Simulation summary

## BSb (space group F-43m)
r²SCAN+D3(BJ)-ATM results
remark: without LO-TO splitting
highest optical phonon frequency at Γ: 603 cm-1

## LiAg2Pb (space group Fm-3m)
DFT (PBE) results
remark: without LO-TO splitting
highest optical phonon frequency at Γ: 233 cm-1